Calculated properties

PtNiGe₂ (100) (space group Pmn2₁) (5.5-Å-thick slab) was studied in DFT-PBE, where its E_vac − EF equals 4.54 eV.
RuNiAl₂ (110) (space group P4/mmm) (10.5-Å-thick slab) was studied in DFT-r2SCAN, where its E_vac − EF equals 4.85 eV.
The (11-20) surface of ScAl2P3 (space group P-6m2) (7.2 Å film) was studied in DFT-PBE, where its E_vac − EF equals 4.79 eV.
A sheet of TaWS4 was studied in DFT-PBEsol, where its E_vac − EF equals 5.91 eV.